formula  symmetry  theory  result
MoPd6Cu  P4/mmm  DFT (r2SCAN)  shear modulus μ 74.9 GPa; E-modulus 199 GPa; Poisson ratio (ν) 0.33; volumetric mass density 11.4 g/cm^3; B 197 GPa; universal anisotropic index 0.89
orthorhombic Co3MnHf4  Pmmm, orthorhombic  DFT (r2SCAN)  magnitude of ms(Hf) with SOC 0.16 μB; total spin magnetic moment with spin-orbit coupling 2.32 μB per formula unit
monoclinic ZnHgCsCl5  C2/c, monoclinic  r2SCAN+rVV10  principal component of the electric field gradient at the cesium site 4.86 ×10²¹ V/m²; Cs-site field-gradient asymmetry parameter 0.21; magnitude of the Cs quadrupole coupling constant 0.403 MHz; frequency of the uppermost Cs NQR line 0.086 MHz; principal component of the electric field gradient at the zinc site -1.18 ×10²¹ V/m²; Zn-site field-gradient asymmetry parameter 0.62
BaMg2ZnGe  I4mm  DFT (r2SCAN)  N(EF) 0.37 per eV per atom